DFT results

gas-phase ion-pair formation e⁻ + SnCl3(SMe) → SnCl3⁻ + SMe⁺ (rearranged) + e⁻ by r2SCAN-D4//ωB97X-D3(BJ) (remark: not checked against measurements) → thermochemical threshold at 0 K 6.58 eV
Ti interstitial in hydrogenated amorphous silicon carbonitride (a-SiCN:H, 39 at.% H), charge state q = 0, lowest-energy site per supercell, averaged over supercells by r2SCAN (remark: this method missed its lab check; the glass is a bond-switching model) → distance from Ti to its nearest neighbor 1.79 Å
tungsten disilicide in #139, complex of one W atom on an Si site and one Si vacancy by r2SCAN (remark: this method missed its lab check on diffusion in compounds; uses lower magnetic states in which it wasn't relaxed; may not be converged with the cell's size) → effective formation energy at 300 °C and exact stoichiometry 5.41 eV
clean Al(111), ordered monolayer of the carboxylic acid C13H26O2 (R-COOH → RCOO* + ½ H2, R = dodecyl), 4.15 molecules/nm², 2 per cell by BEEF-vdW on rev-vdW-DF2 geometries (remark: not checked against measurements) → WF of the uncoated surface 4.27 eV